Simulation summary

crystal  symmetry  system  functional  nearest H–Si separation [Å]  nearest H–W separation [Å]  shortest distance from H to any Si site of the undistorted host lattice [Å]  hydrogen hopping distance [Å]
WSi2  I4/mmm  H migration by the interstitial mechanism, at the highest saddle for diffusion within the (001) plane, H next to 2 Si and 1 W  r2SCAN  1.62  1.71  1.41  2.27